{"formula": "oxygen interstitial in a-In2O3", "case": "at a site where it rests at charge 0 as a peroxide ion, with O bonded to In at 2.24 Å, In at 2.37 Å, In at 2.47 Å, and O bonded to In at 2.28 Å, In at 2.29 Å, In at 2.31 Å", "xc": "r2SCAN meta-GGA", "remark": "a learned potential made the glass; not checked against measurements, and a related check on crystals missed; one site in one model", "transition level above valence band (0/-2) [eV]": 0.87}
{"formula": "zinc-blende GaAs", "sg": "F-43m", "case": "As on Ga's site, net spin 1 μB at charge +1 and 0 μB at charge 0", "xc": "HISS", "remark": "this level is far from its measurements; this method missed its lab check", "transition level above valence band (+1/0) [eV]": 1.05, "transition level below conduction band (+1/0) [eV]": 0.66}